First-principles data

crystal; space group; system; functional; remark; result
aqueous cleavage of the Si-N bond of Si(OH)2-NH in the ring Si(OH)2NH(SiH2NH)2 (a cluster model of silicon nitride) by HF with H3O⁺; -; explicit solvation by 3 extra waters, 1 molar etchant in preassociated form, associative channel, distinct from the lowest channel identified; r2SCAN-D4/SMD//B3LYP-D4; "this method missed its lab check; rough, as a constrained structure stands in for a saddle; ωB97M-V's Si-N barriers are far below those from measured etch rates"; free energy of activation ΔG_act (25 °C, max. rise from reactants or any prior minimum) 23.4 kJ mol⁻¹
polar o-HfO2 with 6.25% of the cations replaced by Si; -; (001)-oriented film at -1% biaxial strain, single Hf30Si2O64 special quasirandom structure; r2SCAN+rVV10; -; "effective coordination number (ECN) of Si 5.5; d_mean(Si), bond length 1.810 Å; effective coordination number (ECN) of Hf 6.5; d_mean(Hf), bond length 2.112 Å; effective coordination number (ECN) of O 3.1; d_mean(O), bond length 2.078 Å"
am-SiO2 with a surface OH concentration of 4.1 per nm²; -; intact adsorbed benzaldehyde, areal coverage of 0.69 per square nanometer; r2SCAN on r2SCAN+rVV10 geometries; "one small patch, and a learned potential made the glass; the surface is metastable, as it has a lower form; at best metastable, as a reacted form is lower"; change in vacuum level on adsorption (after minus before) 0.10 eV
unsupported 6-cation-layer (101) slab cleaved from ferroelectric o-Hf0.5Zr0.5O2 (Pca21); -; polar direction c, Hf/Zr/Hf/Zr plane sequence, per 37 Å² cell the positive face gains 1 F⁻ and the negative face has as many O replaced with F; r2SCAN+rVV10; not checked against measurements; "polar displacement at the film center normalized to the bulk value (along the bulk polar direction) 104 %; magnitude of the in-plane cation–anion polar displacement at the film center 0.205 Å; u_cation − u_anion at the slab center, projected on the normal pointing to the positive face 0.221 Å"
β-Si3N4; P63/m; Mg on Si's site next to O on N's site, charge 0, spin 1/2, on the N site with 3 Si at a mean 1.74 Å, about C1 symmetry, nucleus: Mg with 3 N at 1.91 to 2.00 Å and 1 O at 1.96 Å, part of the defect, 2.0 Å from the atom with the most spin; PBEsol on HSE06 geometries; -; atomic spin population (Voronoi partitioning) -0.001 electrons
Hf0.5Zr0.5O2 (polar orthorhombic, No. 29) doped with Gd and Nb on 12.5% and 12.5% of the cation sites respectively; -; cell relaxed to zero stress, single Hf12Zr12Gd4Nb4O64 SQS, lowest-energy polarization inversion path found with no imposed uniformity, 32 f.u.; r²SCAN; not checked against measurements; polarization switching barrier 9.9 meV per formula unit
Ir; Fm-3m; suspended (111)-oriented film, 1.78 nm in thickness,, 8-atomic-layer-thick film; PBEsol on rescaled r2SCAN geometries; this method missed its lab check on elements' work functions; workfunction ϕ 5.62 eV
reaction Rh(acac)3* → Rh(CH3C(O)CHC(CH2)O)(acac)2* + H* on Rh(111) precovered with 3.8 NH per nm²; -; 1.57 nm² cell, acac: acetylacetonate; harmonic transition-state theory on rev-vdW-DF2; "this method missed its lab check on clean surfaces' barriers; may be too fast, as any rise to the separated fragments isn't counted"; "lg(k_fwd/s⁻¹) at 200 °C 9.7; lg(k_fwd/s⁻¹) at 300 °C 10.4; lg(k_fwd/s⁻¹) at 400 °C 10.9"
Mo(110)/MoO3/Mo(110) heterostructure with bcc Mo and a melt-and-quench MoO3 layer of about 7 Å; -; minimum-energy sample out of 3 small ones, bottom layer first, close-packed directions ∥; r2SCAN + Landauer transport; "this method missed its lab check on sharp joins of pure metals; a learned potential made the glass; the film has reacted with the leads"; "area-normalized resistance 8.19 fΩ m²; average electron reflection coefficient 90.5 %; specific Landauer conductance (per unit area) 0.1104 ×10¹⁵ S/m²"
perovskite SrTiO3:Si (1 Si_Ti per 8 f.u.); -; R-3, relaxed at zero stress, pseudocubic axes a ≤ b ≤ c, monodomain, mechanically clamped response at 0 K; r2SCAN+rVV10 with PBEsol's Born charges and ε∞; "this method missed its lab check; functionals disagree over twofold along one direction; omits the quantum motion that keeps real SrTiO3 non-polar"; "minimum principal static relative permittivity 331; principal static dielectric constant ε2 (ε1 ≤ ε2 ≤ ε3) 331; largest principal static dielectric constant 350"
gaseous RuMeF3⁻; -; anion of: trifluoro(methyl)ruthenium; ωB97M-V//ωB97X-D3(BJ); -; lowest-energy spin multiplicity 4
the gas-phase ion-pair formation e⁻ + BMe2(OCH2CF3) → BMe2⁺ + OCH2CF3⁻ + e⁻; -; -; PBE0-D3(BJ)//ωB97X-D3(BJ); not checked against measurements; 0 K thermochemical threshold energy 9.40 eV
am-HfO2 with a surface OH concentration of 6.7 per nm²; -; -; r2SCAN on r2SCAN+rVV10 geometries; one small patch, and a learned potential made the glass; optical dielectric constant ε∞ at the center of a thin slab, perpendicular to the surface 4.4
amorphous In-Zn-O with In:Zn = 1:1; -; "Zn atom (neighbours O at 2.03, 2.05, 2.06 and 2.08 Å; H at 1.82 Å; nearest metal Zn at 2.97 Å; 1.82 Å from the defect) at interstitial H (charge 0; as H on metal; nearest metals Zn at 1.8 Å, Zn at 1.8 Å, Zn at 2.9 Å, Zn at 3.1 Å and In at 3.6 Å)"; HSE06 on r2SCAN geometries; "a learned potential made the glass; this form is never the stable one in HSE06"; "s-like net spin within the atom's PAW radius -0.010 electrons; l = 1 projected spin population in the atom's PAW augmentation sphere 0.008 electrons; nd↑ − nd↓ in the atom's PAW sphere 0.047 electrons"
Ti(HF)(NH)F(ads) → Ti(NH)F(ads) + HF(ads) on mixed-terminated (N/Ti) TiN(100); -; -; RPBE//rev-vdW-DF2; "freeing the products takes more than this barrier; a reactant or product has no intact minimum"; activation energy from the adsorbed reactant 0.09 eV
amorphous In-Zn oxide (In:Zn = 1:2); -; "Zn atom (bonded to 4 O; 3.70 Å from the defect) at an O vacancy (charge 0; the missing O was bonded to 3 In and 1 Zn; nearest metals In at 1.2 Å, Zn at 2.1 Å, In at 2.3 Å, In at 3.1 Å and In at 3.2 Å)"; HSE06 on r2SCAN geometries; "such values missed their lab check; a learned potential made the glass; the structure isn't a minimum in HSE06"; zinc-67 quadrupolar coupling C_Q 29.5 MHz
zinc blende AlN with Yb on 4.17% of the cation sites; -; stress-free, one quasi-random Al46Yb2N48 cell; HSE06 on r2SCAN+rVV10 geometries; "not checked against measurements; 4f levels left out"; "VBM relative to wurtzite, aligned at the anions -0.08 eV; conduction band minimum relative to that of the wurtzite phase, anion-aligned -1.08 eV"
the gas-phase dissociation SiEtCl⁺ → SiCl + C2H5⁺; -; -; ωB97M-V//ωB97X-D3(BJ); not checked against measurements; fragmentation energy at 0 K 2.63 eV
hexagonal La2O3; P-3m1; N on O's site, charge 0, spin 1/2, on the O site with 6 La at a mean 2.73 Å, about D3d symmetry, nucleus: La with 7 O at 2.36 to 2.74 Å, 4.78 Å from the atom with the most spin, mean of 6 alike; DD-PBE0 on HSE06 geometries; the isotropic part lacks core polarization; "isotropic HFCC for lanthanum-139 0.53 MHz; anisotropic ¹³⁹La hyperfine coupling constant b (A∥ = a + 2b) 0.22 MHz"
the gas-phase abstraction WF6 + SiCl3 → WF5 + SiCl3F; -; -; ωB97X-D3(BJ); -; "length of the first reactant's tungsten–fluorine bond undergoing reaction 1.84 Å; BO_Mayer(W–F) of the reacting bond in reactant 1 1.09; Hirshfeld atomic charge on tungsten in reactant 1 0.99 e"
amorphous phase of In-Ga-Zn-O with 1:1:4 cation stoichiometry; -; "O atom (bonded to 4 Zn; 2.64 Å from the defect) at interstitial H (charge -1; as H on metal; nearest metals Zn at 1.7 Å, Zn at 1.8 Å, Zn at 2.4 Å, Zn at 2.6 Å and Zn at 2.6 Å)"; r²SCAN; "not checked against measurements; a learned potential made the glass; usually not the lowest form at this charge; without the cell's charged background, about 0.2 eV higher per unit of positive charge; with the core hole its sign may differ"; "initial-state O 1s binding energy relative to the average for oxygen in the defect-free film -0.39 eV; initial-state ΔBE(O 1s) vs. the same atom without the defect -0.63 eV"
[Al(C6H5O2)(H2O)4]²⁺(aq); -; "octahedral, singlet, ligand bound by 1 phenolic O and 1 phenolic OH, protonated at coordinated phenolic O; ligand, in any protonation state: catecholate"; ωB97M-V/SMD//B3LYP-D4 with no outer waters; -; "HOMO eigenvalue -8.395 eV; LUMO energy (may be a diffuse state) 0.317 eV; implicit-solvent free energy of solvation -944.6 kJ mol⁻¹; μ (center-of-mass origin) 20.14 D"
the gas-phase ion-pair formation e⁻ + TaCl(NH2) → TaCl⁺ + NH2⁻ + e⁻; -; -; PBE0-D3(BJ)//ωB97X-D3(BJ); "not checked against measurements; a ground state's spin is unsure"; 0 K thermochemical threshold energy 11.38 eV
anion dissociation (SiCl2Br2⁻ → SiCl2Br + Br⁻, gas phase); -; -; ωB97M-V//ωB97X-D3(BJ); not checked against measurements; fragmentation energy at 0 K 1.69 eV